First-principles data

pristine surface of amorphous InGaZnO₄, Ga atom (bonded to 2 C, and to O of the surface) of intact adsorbed GaEt3, coverage 0.86 per nm²; r2SCAN+rVV10 (remark: one small patch, and a learned potential made the glass; partly dissociated, with a bond stretched by over 18%; at best metastable, as a reacted form is lower); shortest bond length Ga-C: 1.95 Å; longest bond length Ga-C: 1.96 Å; bond length Ga-O (to the surface): 1.94 Å; height above the adsorbate-free surface's top heavy atom: 0.3 Å